At the HSE06 level, C on O's site with added F near the interface of amorphous SiO2 on amorphous InGaZnO4 (model 2) (1.9 Å into the amorphous InGaZnO4 from interface 1) (remark: one site in one model; shallow levels aren't counted; includes a wider rearrangement of the stack; its depth differs with its charge) shows a stable charge across the gap of amorphous InGaZnO4 of 5 e. At the r²SCAN level, near-interface W_Ga plus F in an a-HfO2/a-InGaZnO4 stack (distance from interface 1 into the amorphous InGaZnO4: 1.4 Å) (remark: one site in one model; shallow levels aren't counted; includes a wider rearrangement of the stack) shows a stable charge across the gap of amorphous InGaZnO4 of 2 e. At the r²SCAN level, Ti replacing Al near the interface of an amorphous Al2O3 layer on amorphous InGaZnO4 (distance to interface 2 = 0.5 Å, in a-Al2O3, O coordination number 4) (remark: one site in one model; shallow levels aren't counted) shows a stable charge across the gap of amorphous InGaZnO4 of 1 e.